Within DFT (r2SCAN), β-Ge₃N₄ (shear strain of +2.4% between the [11̄00] and [112̄0] directions) (remark: doubtful: two programs disagree under PBEsol) is found to have a hole mass (harmonic mean over directions) of 6.119 m_e.

Si₃GeS₈ [I4̄2m] was studied in TASK, where its hole mass (harmonic mean over directions) equals 0.924 m_e.

Mg₆SSe₂Te₃ [Pm] was studied in DFT (PBEsol), where its hole mass (harmonic mean over directions) equals 0.671 m_e.

CaAg2SnTe4 [I-42m] was studied in DFT (r2SCAN), where its hole mass (harmonic mean over directions) equals 0.376 m_e.

Within r2SCAN+D3(BJ), C₆H₈FNSe₂ [P4₁] (remark: doubtful: the cell isn't fully relaxed) is found to have a hole mass (harmonic mean over directions) of 2.510 m_e.

Within DFT (PBEsol), InPbI₃ [Cmcm] is found to have a hole mass (harmonic mean over directions) of 0.996 m_e, a shear modulus (Hill average) of 4.56 GPa, a Young's modulus (Hill average) of 12.75 GPa, a Poisson's ratio (Hill average) of 0.398 and a longitudinal speed of sound in a polycrystal of 2.126 km/s.

Within HSE06+D3, NO2 [P-1] (at 1.5 GPa) (remark: doubtful) is found to have a hole mass (harmonic mean over directions) of 1.482 m_e.

Mg2Zn6SeSTe6 [Cm] was studied in DFT (r2SCAN), where its hole mass (harmonic mean over directions) equals 0.286 m_e.

Ba2HfSTe2Se [Immm] was studied in MS-PBEl, where its hole mass (harmonic mean over directions) equals 0.365 m_e.

Mg₂SiS₄ [P3̄m1] was studied in DFT (LDA), where its hole mass (harmonic mean over directions) equals 2.818 m_e.

LaFCl₂ [R3m] (uniaxially strained by +1% along [11̄00]) was studied in vdW-DF2, where its hole mass (harmonic mean over directions) equals 1.171 m_e, its energy relative to the unstrained cell equals 0.465 meV/atom and its uniaxial stress, positive in tension equals 0.654 GPa.

Within DFT (LDA), CdMg₇S₆Se₂ [P3m1] is found to have a hole mass (harmonic mean over directions) of 0.619 m_e.

Rb₃K₂LiAs₂ [R3̄m] was studied in WC (remark: doubtful), where its hole mass (harmonic mean over directions) equals 1.629 m_e.

CoTeCl [P2₁/m] was studied in SCAN, where its hole mass (harmonic mean over directions) equals 1.591 m_e.

Within DFT (r2SCAN), FrK2AgAu2Sb2 [C2/m] (remark: doubtful) is found to have a hole mass (harmonic mean over directions) of 0.422 m_e.

Within DFT (LDA), W₂MoSe₆ [P6̄m2] is found to have a hole mass (harmonic mean over directions) of 1.024 m_e.

YScN₂ [C2/m] was studied in DFT (r2SCAN), where its hole mass (harmonic mean over directions) equals 0.373 m_e.

C₁₂H₁₆CdN₂O₈ [C2/m] (at 4.5 GPa) was studied in r2SCAN+D3(BJ)-ATM, where its hole mass (harmonic mean over directions) equals 2.570 m_e.

C₆H₃Cl₃ [C2/c] ((001)-plane biaxial strain: -0.8%) was studied in PBEsol+D3(BJ), where its hole mass (harmonic mean over directions) equals 2.157 m_e.

Within DFT (PBEsol), RbLiZrF6 [P312] (remark: doubtful) is found to have a hole mass (harmonic mean over directions) of 5.603 m_e.

CaZrTeO₆ [P312] was studied in DFT (r2SCAN) (remark: doubtful), where its hole mass (harmonic mean over directions) equals 5.123 m_e.

Au₂CdPbS₄ [Pmn2₁] was studied in DFT (r2SCAN), where its hole mass (harmonic mean over directions) equals 1.263 m_e.

PbTa₂O₆ [P3̄1m] was studied in DFT (PBEsol), where its hole mass (harmonic mean over directions) equals 0.645 m_e, its shear modulus (Hill average) equals 45.27 GPa, its Young's modulus (Hill average) equals 118.6 GPa, its elastic constant C11 equals 241.7 GPa and its elastic constant C12 equals 126.3 GPa.

Within SCAN+rVV10, C₈H₉NOS [P1̄] (at 1.5 GPa) is found to have a hole mass (harmonic mean over directions) of 2.389 m_e.

Within WC, Ag3TlZrS4 [P-43m] is found to have a hole mass (harmonic mean over directions) of 0.797 m_e.

Within r2SCAN+D3(BJ), AlBiO₃ [C2/m] is found to have a hole mass (harmonic mean over directions) of 1.762 m_e.

YHfNO2 [I212121] (at 20 GPa) was studied in r2SCAN+rVV10, where its hole mass (harmonic mean over directions) equals 1.031 m_e.

Within GLLB-SC, Cs₂NaCoC₆N₆ [Fm3̄m] ((001)-plane biaxial strain: +3.6%) (remark: doubtful) is found to have a hole mass (harmonic mean over directions) of 7.108 m_e.

Within mBJ, Ba2TlNbO6 [R-3] (+1.6% uniaxial strain along [0001]) (remark: doubtful) is found to have a hole mass (harmonic mean over directions) of 0.753 m_e.

Sc2AlGaN4 [Pm] (at 10 GPa) was studied in SCAN+rVV10, where its hole mass (harmonic mean over directions) equals 0.436 m_e.

Ruddlesden-Popper Ba₂ZrO₄ (shear strain of +4.5% between the [001] and [100] directions) was studied in GLLB-SC (remark: doubtful), where its hole mass (harmonic mean over directions) equals 1.735 m_e.

Within HLE17, Nb₂CoIrSi₂ [P4̄m2] is found to have a hole mass (harmonic mean over directions) of 0.404 m_e.